amorphous InGaZnO$_{4}$ quenched at 3 K/ps, O atom (bonded to 1 In, 1 Ga and 1 Zn; 3.87 Å from the defect) at an O vacancy (charge +2; the missing O was bonded to 1 In, 1 Ga and 1 Zn; nearest metals Zn at 2.3 Å, Zn at 2.8 Å, Ga at 3.0 Å, Ga at 3.0 Å and In at 3.2 Å)
functional: LAK on r2SCAN geometries
remark: such values missed their lab check; a learned potential made the glass
oxygen-17 quadrupolar coupling C_Q: 5.36 MHz